First-principles data

CuTi₄AlSe₈ (space group F4̄3m) by PET-OMat-S (machine-learned potential) -> compression modulus 72 GPa
cubic perovskite potassium lead tribromide by MACE-MPA-0 (machine-learned potential) -> compression modulus 20 GPa
TiAlC2 (space group P4/mmm) by r²SCAN -> compression modulus 227 GPa
RuBi₂ (space group Pnnm), on the lattice of RuSb2 by r²SCAN -> compression modulus 176 GPa